Computed values

rearranged fluorinated h-La2O3(0001) (with F) plus 6.7 nm⁻² of adsorbed HF, removal of one surface atom as H2O(g), 1.20 nm² supercell | r2SCAN+rVV10 (remark: not checked against measurements; a rebuilt layer, which a real surface needn't reach; an upper bound) | minimum removal energy over the sites sampled, any ligands coming from the surface: 0.96 eV
GaN(0001), with three F for every four top Ga atoms, after replacing 5.7 N per nm² by 3 F each, removal of one surface atom as GaF3(g), 1.05 nm² supercell | r2SCAN+rVV10 (remark: not checked against measurements; a rebuilt layer, which a real surface needn't reach; an upper bound; the polar slab has an unscreened field) | minimum removal energy over the sites sampled, any ligands coming from the surface: 2.27 eV
β-Si3N4(0001) with 6.0 OH and 6.0 NH per nm², after adsorbing 1.3 HF per nm², removal of one surface atom as NH3(g), 1.50 nm² cell | HSE06//r2SCAN+rVV10 (remark: not checked against measurements; a rebuilt layer, which a real surface needn't reach; an upper bound; the starting surface has a lower form) | minimum removal energy over the sites sampled, any ligands coming from the surface: 0.55 eV
initially bare rutile GeO2(110) surface at HBr coverage of 3.7 nm⁻², removal of one surface atom as H2O(g), 1.07 nm² supercell | rev-vdW-DF2//r2SCAN+rVV10 (remark: not checked against measurements; an upper bound; sensitive to the slab's thickness) | minimum removal energy over the sites sampled, any ligands coming from the surface: 3.02 eV
initially bare ZrN(100), after replacing 7.2 N per nm² by 2 O each, removal of one surface atom as NO(g), 0.84 nm² cell | RPBE//r2SCAN+rVV10 (remark: not checked against measurements; a rebuilt layer, which a real surface needn't reach; an upper bound) | minimum removal energy over the sites sampled, any ligands coming from the surface: 9.20 eV
Ge(111), with one H on each top Ge atom, after adsorbing 9.6 H per nm², removal of one surface atom as GeH2(g), 1.25 nm² cell | HSE06//r2SCAN+rVV10 (remark: not checked against measurements; a rebuilt layer, which a real surface needn't reach; an upper bound) | minimum removal energy over the sites sampled, any ligands coming from the surface: 2.05 eV
initially clean cubic TaN(100) with 2.6 nm⁻² of N replaced, each by 3 F, removal of one surface atom as TaF5(g), 0.77 nm² supercell | rev-vdW-DF2//r2SCAN+rVV10 (remark: not checked against measurements; an upper bound; r2SCAN+rVV10's magnetism here may be an artefact; the starting surface has a lower form) | minimum removal energy over the sites sampled, any ligands coming from the surface: 3.29 eV
F-covered Si(111) at 15.6 F atoms/nm², starting from the clean (2×2) reconstruction with adatoms and rest atoms, removal of one surface atom as SiF2(g), 1.53 nm² supercell | RPBE//r2SCAN+rVV10 (remark: not checked against measurements; a rebuilt layer, which a real surface needn't reach; an upper bound) | minimum removal energy over the sites sampled, any ligands coming from the surface: 1.15 eV
clean Au(100) surface after uptake of 3.0 I atoms/nm², removal of one surface atom as AuI(g), 1.34 nm² supercell | r2SCAN+rVV10 (remark: not checked against measurements; an upper bound) | minimum removal energy over the sites sampled, any ligands coming from the surface: 3.84 eV
HCl-adsorbed a-Al2O3 (7.2 HCl/nm², initially bare surface), removal of one surface atom as H2O(g), 1.11 nm² supercell | HSE06//r2SCAN+rVV10 (remark: not checked against measurements; a rebuilt layer, which a real surface needn't reach; an upper bound; one patch of a glass that a learned potential made) | minimum removal energy over the sites sampled, any ligands coming from the surface: 0.91 eV
HBr-adsorbed a-InGaZnO4 (7.7 HBr/nm², initially bare surface), removal of one surface atom as ZnBr2(g), 1.16 nm² supercell | HSE06//r2SCAN+rVV10 (remark: not checked against measurements; a rebuilt layer, which a real surface needn't reach; an upper bound; one patch of a glass that a learned potential made) | minimum removal energy over the sites sampled, any ligands coming from the surface: 1.01 eV
restructured clean m-ZrO2(001) after adsorption of 5.6 HBr molecules per nm², removal of one surface atom as H2O(g), 1.07 nm² supercell | HSE06//r2SCAN+rVV10 (remark: not checked against measurements; a rebuilt layer, which a real surface needn't reach; an upper bound) | minimum removal energy over the sites sampled, any ligands coming from the surface: 1.15 eV
initially bare α-quartz SiO2(0001), closed by siloxane bridges, after replacing 4.9 O per nm² by 2 Cl each, removal of one surface atom as SiCl4(g), 1.44 nm² cell | RPBE//r2SCAN+rVV10 (remark: not checked against measurements; a rebuilt layer, which a real surface needn't reach; an upper bound) | minimum removal energy over the sites sampled, any ligands coming from the surface: 0.15 eV
clean Ru(10-10) surface after uptake of 8.7 F atoms/nm², removal of one surface atom as RuF4(g), 0.92 nm² supercell | rev-vdW-DF2//r2SCAN+rVV10 (remark: not checked against measurements; an upper bound; its electronic state is in doubt; r2SCAN+rVV10's magnetism here may be an artefact) | minimum removal energy over the sites sampled, any ligands coming from the surface: 6.78 eV
22.4 O/nm² adsorbed on the initially bare 4H-SiC (11-20) surface, removal of one surface atom as SiO(g), 1.07 nm² supercell | RPBE//r2SCAN+rVV10 (remark: not checked against measurements; a lower structure may exist; a rebuilt layer, which a real surface needn't reach; an upper bound) | minimum removal energy over the sites sampled, any ligands coming from the surface: 5.39 eV
clean Mo(211) surface after uptake of 12.4 Br atoms/nm², removal of one surface atom as MoBr3(g), 0.97 nm² supercell | rev-vdW-DF2//r2SCAN+rVV10 (remark: not checked against measurements; a rebuilt layer, which a real surface needn't reach; an upper bound; r2SCAN+rVV10's magnetism here may be an artefact) | minimum removal energy over the sites sampled, any ligands coming from the surface: 1.30 eV
initially bare GaAs(110), after adsorbing 8.9 Br per nm², removal of one surface atom as AsBr3(g), 1.35 nm² cell | RPBE//r2SCAN+rVV10 (remark: not checked against measurements; a rebuilt layer, which a real surface needn't reach; an upper bound) | minimum removal energy over the sites sampled, any ligands coming from the surface: 2.43 eV
clean Rh(111) surface after uptake of 4.0 F atoms/nm², removal of one surface atom as RhF3(g), 0.75 nm² supercell | RPBE//r2SCAN+rVV10 (remark: not checked against measurements; an upper bound; its electronic state is in doubt; r2SCAN+rVV10's magnetism here may be an artefact) | minimum removal energy over the sites sampled, any ligands coming from the surface: 3.95 eV
TiO2-terminated tetragonal SrTiO3(001), initially bare, with 2.5 O per nm² each replaced by 2 Br, removal of one surface atom as TiBr4(g), 1.21 nm² supercell | rev-vdW-DF2//r2SCAN+rVV10 (remark: not checked against measurements; a rebuilt layer, which a real surface needn't reach; an upper bound) | minimum removal energy over the sites sampled, any ligands coming from the surface: 4.37 eV
asymmetric-dimer Si0.5Ge0.5(100)-p(2×2) dosed from the pristine state to 6.5 adsorbed HF per nm², removal of one surface atom as GeF4(g), 1.23 nm² supercell | rev-vdW-DF2//r2SCAN+rVV10 (remark: not checked against measurements; a rebuilt layer, which a real surface needn't reach; an upper bound; one random arrangement of the alloy) | minimum removal energy over the sites sampled, any ligands coming from the surface: 6.73 eV
bare InP(110) following fluorine adsorption, 16.3 × 10¹⁴ cm⁻² F added, removal of one surface atom as InF(g), 1.47 nm² supercell | HSE06//r2SCAN+rVV10 (remark: not checked against measurements; a rebuilt layer, which a real surface needn't reach; an upper bound) | minimum removal energy over the sites sampled, any ligands coming from the surface: 3.66 eV
clean Ir(100) surface after uptake of 13.6 O atoms/nm², removal of one surface atom as Ir(g), 1.18 nm² supercell | rev-vdW-DF2//r2SCAN+rVV10 (remark: not checked against measurements; an upper bound) | minimum removal energy over the sites sampled, any ligands coming from the surface: 9.84 eV
formerly bare NbN(100) after exchanging 10.3 N per nm² for F at 3 F per N, removal of one surface atom as Nb(g), 0.78 nm² supercell | r2SCAN+rVV10 (remark: not checked against measurements; a rebuilt layer, which a real surface needn't reach; an upper bound; the slab may be too thin) | minimum removal energy over the sites sampled, any ligands coming from the surface: 8.62 eV
bare NiAl(110) following oxygen adsorption, 8.7 × 10¹⁴ cm⁻² O added, removal of one surface atom as NiO(g), 0.92 nm² supercell | rev-vdW-DF2//r2SCAN+rVV10 (remark: not checked against measurements; a rebuilt layer, which a real surface needn't reach; an upper bound) | minimum removal energy over the sites sampled, any ligands coming from the surface: 8.72 eV
diamond(111), with one H on each top C atom, after replacing 4.6 H per nm² by Cl, removal of one surface atom as CCl2(g), 0.88 nm² supercell | RPBE//r2SCAN+rVV10 (remark: not checked against measurements; an upper bound) | minimum removal energy over the sites sampled, any ligands coming from the surface: 8.21 eV
O-adsorbed NiSi(010) (28.3 atoms/nm² on the bare surface, Pnma setting with b shortest), removal of one surface atom as SiO(g), 1.13 nm² supercell | rev-vdW-DF2//r2SCAN+rVV10 (remark: not checked against measurements; a rebuilt layer, which a real surface needn't reach; an upper bound; r2SCAN+rVV10's magnetism here may be an artefact; the starting surface has a lower form) | minimum removal energy over the sites sampled, any ligands coming from the surface: 6.07 eV
initially bare anatase TiO2(001), after adsorbing 7.0 HBr per nm², removal of one surface atom as TiBr4(g), 1.28 nm² cell | HSE06//r2SCAN+rVV10 (remark: not checked against measurements; a rebuilt layer, which a real surface needn't reach; an upper bound; the starting surface has a lower form) | minimum removal energy over the sites sampled, any ligands coming from the surface: 1.26 eV
O/CoSi2(111) (Si-Co-Si trilayer termination) at 0.9 O nm⁻², from the clean surface, removal of one surface atom as SiO(g), 1.10 nm² supercell | rev-vdW-DF2//r2SCAN+rVV10 (remark: not checked against measurements; an upper bound) | minimum removal energy over the sites sampled, any ligands coming from the surface: 3.06 eV
amorphous Si2N2O surface carrying 1.7 NH2, 3.4 OH and 3.4 NH per nm², with 6.8 HCl per nm² adsorbed, removal of one surface atom as SiCl4(g), 1.18 nm² supercell | rev-vdW-DF2//r2SCAN+rVV10 (remark: not checked against measurements; a rebuilt layer, which a real surface needn't reach; an upper bound; one patch of a glass that a learned potential made; the starting surface has a lower form) | minimum removal energy over the sites sampled, any ligands coming from the surface: 4.76 eV
initially bare rutile SnO2(110), after adsorbing 2.3 HF per nm², removal of one surface atom as H2O(g), 1.29 nm² cell | HSE06//r2SCAN+rVV10 (remark: not checked against measurements; an upper bound; sensitive to the slab's thickness) | minimum removal energy over the sites sampled, any ligands coming from the surface: 3.47 eV
hydroxylated MgO(111) surface (13.1 bridging OH per nm²) after adsorption of 4.4 HCl per nm², removal of one surface atom as H2O(g), 0.92 nm² supercell | rev-vdW-DF2//r2SCAN+rVV10 (remark: not checked against measurements; a rebuilt layer, which a real surface needn't reach; an upper bound) | minimum removal energy over the sites sampled, any ligands coming from the surface: 0.83 eV
clean Pd(111) surface after uptake of 5.1 Cl atoms/nm², removal of one surface atom as PdCl2(g), 0.79 nm² supercell | RPBE//r2SCAN+rVV10 (remark: not checked against measurements; an upper bound; its electronic state is in doubt; r2SCAN+rVV10's magnetism here may be an artefact) | minimum removal energy over the sites sampled, any ligands coming from the surface: 3.31 eV